Computed values

We ran HISS on a sheet of YZnPS in R-3m (2 layers) and found that its electron affinity is 5.0 eV.
When a sheet of HfZr2S6 in R-3 (1 layer) is calculated with HSE06+D3, the electron affinity is 5.0 eV.
We ran DFT (PBEsol) on a (11-20) film of ScCuO2 (about 10 Å thick, with Y for the outermost Sc) and found that its electron affinity is 1.4 eV.
When the (10-10) surface of GaAl2N3 in P31m (9.4 Å film) is calculated with hybrid DFT (HSE06), the electron affinity is 2.7 eV.